First-principles data

aqueous-phase scission of the germanium–oxygen bond in Ge(SiH3)3-OH (a molecular model for SiGe) by the F⁻ ion, 3 further explicit waters, etchant at 1 mol/L, associative path
functional: ωB97M-V/SMD//B3LYP-D4
remark: this method missed its lab check; in ωB97M-V/SMD it lies below a neighboring minimum, so is no barrier from that side
Gibbs free energy of the second transition state (H transfer) relative to the separated reactants at 25 °C: 67.1 kJ mol⁻¹
free energy of the third transition state (Ge-O bond breaking with hydrogen transfer) with respect to the isolated reactants at 25 °C: 78.6 kJ mol⁻¹

aqueous Sn-O scission with H2O2 as the etching species (no O-O cleavage, Sn(OH)3-OSn(OH)3 cluster for SnO2), 3 further explicit waters, etchant at 1 mol/L, a path on which the metal first binds the new group
functional: ωB97M-V/C-PCM//B3LYP-D4
remark: this method missed its lab check; in ωB97M-V/SMD it lies below a neighboring minimum, so is no barrier from that side; includes the metal's uptake of water; the metal may hold too few waters; forms with a further bridge, which can be much lower, were left out
Gibbs free energy of the second transition state (H transfer) relative to the separated reactants at 25 °C: -84.1 kJ mol⁻¹

Sn–O bond-breaking reaction with two HF in aqueous etching of SnO2, modeled by the Sn(OH)3-OSn(OH)3 cluster, 3 further explicit waters, etchant at 1 mol/L, its parts already together, a path on which the metal first binds the new group
functional: ωB97M-V/C-PCM//B3LYP-D4
remark: this method missed its lab check; includes the metal's uptake of water; the metal may hold too few waters; forms with a further bridge, which can be much lower, were left out
ΔG‡ of TS2 (Sn–F bond making with H transfer, 25 °C) measured from the separated reactants: -115.1 kJ mol⁻¹

OH⁻-mediated Si–Ge bond breaking with N(CH3)4⁺ participation in the SiGe model compound Si(GeH3)2(OH)-GeH3 in water, 3 further explicit waters, etchant at 1 mol/L, its parts already together, associative path
functional: ωB97M-V/SMD//B3LYP-D4
remark: this method missed its lab check; in ωB97M-V/SMD it lies below a neighboring minimum, so is no barrier from that side; the vibrations don't confirm a saddle
relative free energy of TS2 at 25 °C (Si-Ge cleavage, separated reactants taken as zero): -5.3 kJ mol⁻¹

aqueous cleavage of the Si-O bond of Si(OH)3-OSO2OH (a cluster model of SiO2 in sulfuric acid) by OH⁻ with N(CH3)4⁺, 3 further explicit waters, etchant at 1 mol/L, its parts already together, associative path
functional: PBE0-D3(BJ)/SMD//B3LYP-D4
remark: this method missed its lab check; no saddle was found, so a constrained structure stands in for it
Gibbs free energy ΔG at 25 °C of the second transition state, in which the Si–O bond breaks and H is transferred, referenced to infinitely separated reactants: -100.7 kJ mol⁻¹

the aqueous cleavage of the Si-O bond of Si(OH)3-OH by HF with H3PO4, 3 further explicit waters, etchant at 1 mol/L, its parts already together, associative path
functional: LC-ωPBE-D3(BJ)/SMD//B3LYP-D4
remark: this method missed its lab check; in ωB97M-V/SMD it lies below a neighboring minimum, so is no barrier from that side
Gibbs free energy of the second transition state (H transfer) relative to the separated reactants at 25 °C: 28.8 kJ mol⁻¹

the aqueous cleavage of the Si-N bond of Si(NH2)3-N(SiH3)2 (a cluster model of silicon nitride) by HF2⁻ with NH4⁺, 3 further explicit waters, etchant at 1 mol/L, its parts already together, associative path
functional: ωB97M-V/SMD//B3LYP-D4
remark: this method missed its lab check
Gibbs free energy of the second transition state (H transfer) relative to the separated reactants at 25 °C: -13.0 kJ mol⁻¹
free energy of the Si–F bond-forming transition state TS3 relative to the isolated reactants at 25 °C: -11.5 kJ mol⁻¹

Si–N bond cleavage in the silicon oxynitride cluster model Si(OSiH3)2(NH2)-NHSiH3 by H2F3⁻ in aqueous solution, 3 further explicit waters, etchant at 1 mol/L, associative path
functional: r2SCAN-D4/SMD//B3LYP-D4
remark: this method missed its lab check; in ωB97M-V/SMD it lies below a neighboring minimum, so is no barrier from that side
Gibbs free energy of the second transition state (H transfer) relative to the separated reactants at 25 °C: -28.5 kJ mol⁻¹

Si–N bond cleavage in Si(NH2)2(OH)-NH2 (silicon nitride cluster model) via acid hydrolysis with aqueous H3O⁺, 3 further explicit waters, etchant at 1 mol/L, associative path
functional: DLPNO-CCSD(T)/CBS//B3LYP-D4 plus ωB97M-V/SMD solvation
remark: this method missed its lab check; in ωB97M-V/SMD it lies below a neighboring minimum, so is no barrier from that side
Gibbs free energy of the second transition state (H transfer) relative to the separated reactants at 25 °C: -6.9 kJ mol⁻¹
G_rel of the 3rd TS (2 H transfers, T = 25 °C, separated reactants as reference): -1.3 kJ mol⁻¹

the aqueous cleavage of the B-N bond of B(NH2)(OH)-NHB(NH2)2 (a cluster model of boron nitride) by HF, 3 further explicit waters, etchant at 1 mol/L, associative path
functional: PBE0-D3(BJ)/SMD//B3LYP-D4
remark: this method missed its lab check; in ωB97M-V/SMD it lies below a neighboring minimum, so is no barrier from that side
Gibbs free energy of the second transition state (H transfer) relative to the separated reactants at 25 °C: 2.1 kJ mol⁻¹
G(TS3, H transfer) − G(isolated reactants) at 25 °C: 2.5 kJ mol⁻¹

cleavage of the Al–O bond by HCl in water for the Al(OH)2(H2O)-OAl(OH)2(H2O) cluster model of Al2O3, 3 further explicit waters, etchant at 1 mol/L, its parts already together, a path on which the metal first binds the new group
functional: ωB97M-V/SMD//B3LYP-D4
remark: this method missed its lab check; the vibrations don't confirm a saddle; includes the metal's uptake of water; the metal may hold too few waters; forms with a further bridge, which can be much lower, were left out
relative free energy of TS2 at 25 °C (Al-O cleavage, separated reactants taken as zero): -5.4 kJ mol⁻¹

aqueous Si(SiH3)3–Cl + F⁻ reaction (Si–Cl scission, cluster model of Si after halogen etching), 4 further explicit waters, etchant at 1 mol/L, associative path
functional: ωB97M-V/C-PCM//B3LYP-D4
remark: this method missed its lab check; no saddle was found, so a constrained structure stands in for it
relative free energy of TS2 at 25 °C (Si-Cl cleavage, separated reactants taken as zero): -36.1 kJ mol⁻¹